DFT results

According to r2SCAN, Hf₃ZrO (Cm) has a Bader partial charge averaged over Hf sites of 0.30 e, a Bader partial charge averaged over Zr sites of 0.59 e and a Bader partial charge averaged over O sites of -1.50 e.

At the r2SCAN level, Y₄GaSbS₉ (Aea2) shows a Bader partial charge averaged over Y sites of 2.05 e, a Bader partial charge averaged over Ga sites of 1.34 e, a Bader partial charge averaged over Sb sites of 1.23 e and a Bader partial charge averaged over S sites of -1.20 e.

According to r2SCAN+rVV10, C₁₂H₁₂Dy₂N₂O₁₆ (P-1) has a Bader partial charge averaged over N sites of -1.30 e, a Bader partial charge averaged over H sites of 0.28 e, a Bader partial charge averaged over Dy sites of 2.34 e, a Bader partial charge averaged over C sites of 1.25 e and a Bader partial charge averaged over O sites of -1.28 e.

At the r2SCAN+rVV10 level, C₆H₅Cl₂NO (P2₁/c) shows a Bader partial charge averaged over C sites of 0.40 e, a Bader partial charge averaged over H sites of 0.23 e, a Bader partial charge averaged over O sites of -1.17 e, a Bader partial charge averaged over N sites of -1.37 e and a Bader partial charge averaged over Cl sites of -0.51 e.

At the r2SCAN+rVV10 level, C₉H₈Cl₂O (P2₁/c) shows a Bader partial charge averaged over C sites of 0.11 e, a Bader partial charge averaged over H sites of 0.08 e, a Bader partial charge averaged over O sites of -1.19 e and a Bader partial charge averaged over Cl sites of -0.22 e.

At the r2SCAN+rVV10 level, C₁₂H₁₃NO₅ (P2₁) shows a Bader partial charge averaged over C sites of 0.47 e, a Bader partial charge averaged over H sites of 0.11 e, a Bader partial charge averaged over O sites of -1.15 e and a Bader partial charge averaged over N sites of -1.31 e.

According to r2SCAN, Sr₆AuZn (I4/mmm) has a Bader partial charge averaged over Sr sites of 0.61 e, a Bader partial charge averaged over Au sites of -1.98 e and a Bader partial charge averaged over Zn sites of -1.70 e.

At the r2SCAN level, Na₄RuN₃ (Cc) shows a Bader partial charge averaged over Na sites of 0.84 e, a Bader partial charge averaged over Ru sites of 0.84 e and a Bader partial charge averaged over N sites of -1.40 e.